ωB97M-V//ωB97X-D3(BJ) predicts that the product complex of the gas-phase protolysis Ir(EtCp)(chd) + HI → Ir(chd)I + EtCpH (singlet; EtCpH: 1-ethylcyclopentadiene, chd: 1,3-cyclohexadiene) (remark: not checked against measurements) has a relative enthalpy ΔH at 298 K (isolated reactants taken as zero) of -56.8 kJ/mol.
r2SCAN-D4//ωB97X-D3(BJ) predicts that the gas-phase MoOCl4·Si(NH2)(OSiH3)3 reactant adduct prior to conversion into Mo(OSi(OSiH3)3)(NH2)Cl4 (singlet; second reactant: a molecular model of an amino group on oxide; surface modeled: silicon oxynitride) (remark: not checked against measurements) has a relative enthalpy ΔH at 298 K (isolated reactants taken as zero) of -53.8 kJ/mol.
PW6B95-D3(BJ)//ωB97X-D3(BJ) gives the reactant complex (RC) of the oxidative addition NiCl2(g) + HCl(g) → NiHCl3(g) (2S+1 = 3) (remark: not checked against measurements) a relative enthalpy ΔH at 298 K (isolated reactants taken as zero) of -34.3 kJ/mol.
PW6B95-D3(BJ)//ωB97X-D3(BJ) (ωB97X-V for some structures) predicts that the product adduct of the vapor-phase abstraction step ReF6 + H → ReF5 + HF (2S+1 = 3) (remark: not checked against measurements; strong spin-orbit coupling is left out) has a relative enthalpy ΔH at 298 K (isolated reactants taken as zero) of -234.7 kJ/mol.
PBE0-D3(BJ)//ωB97X-D3(BJ) predicts that the reactant complex of the gas-phase reaction Si(CH3)3(OCH3) + HOSiH2OSiH2OH → Si(CH3)3(OSiH2OSiH2OH) + CH3OH (singlet; path: proton relay through the neighboring OH; second reactant: a molecular model of a pair of neighbouring silanols; surface modeled: silica) (remark: not checked against measurements) has a relative enthalpy ΔH at 298 K (isolated reactants taken as zero) of -50.3 kJ/mol.
r2SCAN-D4//ωB97X-D3(BJ) gives the post-reaction complex for the gas-phase ligand metathesis TaF5 + AlCl3 → TaClF4 + AlCl2F (total electron spin 0) (remark: not checked against measurements) a relative enthalpy ΔH at 298 K (isolated reactants taken as zero) of -144.3 kJ/mol.
PBE0-D3(BJ)//ωB97X-D3(BJ) gives an intermediate of the gas-phase ligand exchange RuCp2 + AlCl3 → RuCpCl + AlCpCl2 (singlet state, old and new bonds both present) (remark: not checked against measurements) a relative enthalpy ΔH at 298 K (isolated reactants taken as zero) of 62.9 kJ/mol.
PBE0-D3(BJ)//ωB97X-D3(BJ) gives the reactant complex of the gas-phase oxidative addition Ir(MeCp) + CH3OH → IrH(CH3O)(MeCp) (2S+1 = 3) (remark: not checked against measurements; strong spin-orbit coupling is left out) a relative enthalpy ΔH at 298 K (isolated reactants taken as zero) of -98.9 kJ/mol.
ωB97M-V//ωB97X-D3(BJ) gives the reactant complex of the gas-phase reaction CoCp(CO) + SiH3NHSiH3 → CoH(N(SiH3)2)Cp(CO) (triplet; second reactant: a molecular model of an imide bridge; surface modeled: silicon nitride) (remark: not checked against measurements) a relative enthalpy ΔH at 298 K (isolated reactants taken as zero) of -40.9 kJ/mol.
PW6B95-D3(BJ)//ωB97X-D3(BJ) (ωB97X-V for some structures) predicts that an intermediate in the addition RuO4(g) + BH3(g) → RuH(O)3(BH2O)(g) (singlet state, old and new bonds both present) (remark: not checked against measurements) has a relative enthalpy ΔH at 298 K (isolated reactants taken as zero) of -46.8 kJ/mol.
PBE0-D3(BJ)//ωB97X-D3(BJ) gives the reactant complex of the gas-phase abstraction Hf(N(CH3)2)4 + H → Hf(CH3NCH2)(N(CH3)2)3 + H2 (doublet) (remark: not checked against measurements) a relative enthalpy ΔH at 298 K (isolated reactants taken as zero) of -39.1 kJ/mol.
PBE0-D3(BJ)//ωB97X-D3(BJ) predicts that the reactant complex of the gas-phase reaction HfCpCl3 + Si(OH)(CH3)(OSiH3)2 → Hf(OSi(CH3)(OSiH3)2)Cl3 + CpH (singlet; second reactant: a molecular model of a silanol beside a methyl; surface modeled: a low-k organosilicate) (remark: not checked against measurements) has a relative enthalpy ΔH at 298 K (isolated reactants taken as zero) of -58.5 kJ/mol.
PW6B95-D3(BJ)//ωB97X-D3(BJ) predicts that the reactant complex of the gas-phase abstraction Mo(PhEt)2 + H → Mo(cyclo[C(CHCH3)CHCHCHCHCH])(PhEt) + H2 (doublet; PhEt: ethylbenzene) (remark: not checked against measurements) has a relative enthalpy ΔH at 298 K (isolated reactants taken as zero) of -2.1 kJ/mol.
ωB97M-V//ωB97X-D3(BJ) predicts that the reactant complex of the gas-phase abstraction TaI5 + SiCl3 → TaI4 + SiCl3I (doublet) (remark: not checked against measurements; strong spin-orbit coupling is left out) has a relative enthalpy ΔH at 298 K (isolated reactants taken as zero) of -13.2 kJ/mol.
r2SCAN-D4//ωB97X-D3(BJ) gives the product complex of the gas-phase ligand exchange Cu(iPr-amd) + SiH2Cl2 → CuCl + SiH2ClN(C(CH3)(NCH(CH3)2))(CH(CH3)2) (singlet; iPr-amd: N,N'-diisopropylacetamidinate) (remark: not checked against measurements) a relative enthalpy ΔH at 298 K (isolated reactants taken as zero) of -224.5 kJ/mol.
PBE0-D3(BJ)//ωB97X-D3(BJ) gives the reactant complex of the gas-phase abstraction TiCpCl3 + SiH3 → TiCpCl2 + SiH3Cl (S = 1/2) (remark: not checked against measurements) a relative enthalpy ΔH at 298 K (isolated reactants taken as zero) of -8.0 kJ/mol.